Calculated properties

BaRuIrGe₂ in I4̄m2
functional: r²SCAN
mean Bader charge (Ba): 1.30 e
mean Bader charge (Ru): -0.37 e
mean Bader charge (Ir): -0.91 e
mean Bader charge (Ge): -0.01 e

C₈H₇CuF₃N₄O₄S in Cc
functional: r²SCAN+rVV10
mean Bader charge (F): -0.67 e

AgInTeS in Cc
functional: r²SCAN+rVV10
bulk modulus: 50 GPa

V₄AlSnC₂ in P6̄m2
functional: r²SCAN
electrons per atom (filled shells, Sn 5p): 2.8
electrons per atom (filled shells, C 2p): 3.3
band centre from the Fermi level (filled shells, C 2p): -4.61 eV

K₂HgBr₂F₂ in I4/mmm
functional: r²SCAN+rVV10 shifted to the HSE06 gap
refractive index at long wavelengths: 1.75
electronic permittivity: 3.05
refractive index at 589 nm: 1.79
birefringence at long wavelengths: 0.165
birefringence at 589 nm: 0.188
Abbe number: 25

Rb₄La₃BiSe₈ in R3̄m
functional: r²SCAN+rVV10
nearest neighbours (Bi–Se): 2.99 Å
nearest neighbours (La–Se): 3.02 Å
nearest neighbours (Rb–Se): 3.44 Å

YPdP in P6₃/mmc
functional: r²SCAN
bulk modulus: 123 GPa

MgGeF6 in R-3
functional: r²SCAN
shear modulus: 39.9 GPa
Young's modulus: 83.5 GPa
Poisson ratio: 0.05
density: 3.68 g/cm³
hydrostatic bulk modulus: 25.3 GPa
universal anisotropy index: 2.7

MnZr₄Se₈ in C2/m
functional: r²SCAN
electrons per atom (filled shells, Mn 3d): 5.4
band centre from the Fermi level (filled shells, Mn 3d): -3.60 eV
electrons per atom (filled shells, Zr 4d): 2.8
electrons per atom (filled shells, Se 4p): 4.6
band centre from the Fermi level (filled shells, Se 4p): -3.67 eV

Ti₃W in P2₁/m
functional: r²SCAN
states at the Fermi level: 1.42 per eV per atom

Cu₂TeBr₆ in R3̄
functional: r²SCAN+rVV10
hole mass (in the ab plane): 3.4 m_e
hole mass (along c): 7.2 m_e

Pu2H3Se in P63/mmc
functional: r²SCAN
volume: 15 Å³ per atom

Y₆SiS₅ in C2/m
functional: r²SCAN
field gradient Vzz (Si): 0.08 ×10²¹ V/m²
field gradient's asymmetry (Si): 0.49

CaBiGaO₅ in C2/c
functional: r²SCAN
electrons per atom (filled shells, Ga 4p): 0.8
band centre from the valence band top (filled shells, Ga 4p): -2.77 eV
electrons per atom (filled shells, O 2p): 5.0
band centre from the valence band top (filled shells, O 2p): -1.69 eV

SrCu₂GaAl in Imm2
functional: r²SCAN
reflectance (450 nm): 60 %
reflectance (550 nm): 66 %
reflectance (633 nm): 67 %
reflectance (650 nm): 66 %

Zr₅Al₃C in P6₃/mcm
functional: r²SCAN
interband ε2 (0.5 eV): 43
interband ε2 (0.75 eV): 38
interband ε2 (1 eV): 24
interband ε2 (1.25 eV): 28
interband ε2 (1.5 eV): 28
interband ε2 (2 eV): 19

Hf₄NiPt₃ in Pm
functional: r²SCAN
bulk modulus: 182 GPa

PrZn₂Al₂ in I4/mmm
functional: r²SCAN
colour CIELAB (L*): 79
colour CIELAB (a*): 2
colour CIELAB (b*): -3
colour CIELAB (C*): 4

HfAgZn in P-6m2
functional: r²SCAN
electrons per atom (filled shells, Hf 5d): 3.4
band centre from the Fermi level (filled shells, Hf 5d): -2.11 eV
electrons per atom (filled shells, Ag 4d): 9.7
band centre from the Fermi level (filled shells, Ag 4d): -5.51 eV
electrons per atom (filled shells, Zn 3d): 9.9
band centre from the Fermi level (filled shells, Zn 3d): -7.48 eV

La3Ir3Si in C2/m
functional: r²SCAN
states at Fermi level with spin-orbit coupling: 0.49 per eV per atom
cohesive energy with spin-orbit coupling: 5.90 eV/atom

LaNiPdGa in R3m
functional: r²SCAN
plasma frequency: 4.87 eV
rms Fermi velocity: 5.26 ×10⁵ m/s
resistivity times mean free path: 12.3 ×10⁻¹⁶ Ω m²
lowest plasma frequency: 3.38 eV
highest plasma frequency: 5.47 eV
resistivity times mean free path along best axis: 10.2 ×10⁻¹⁶ Ω m²

YNiGa₂ in Cmmm
functional: r²SCAN
nearest neighbours (Ni–Ga): 2.33 Å
nearest neighbours (Y–Ga): 3.09 Å

SrCo₂AsN in Cmcm
functional: r²SCAN
bulk modulus: 95 GPa

barium thiosilicate in P2₁/c
functional: r²SCAN+rVV10 shifted to the HSE06 gap
onset of direct absorption at 1 per μm: 4.17 eV
theoretical onset above band gap: 0.14 eV
onset of direct absorption at 10 per μm: 4.61 eV
direct absorption at 589 nm: 0.00 per μm
efficiency of an ideal solar cell 0.5 μm thick by direct absorption: 0.0 %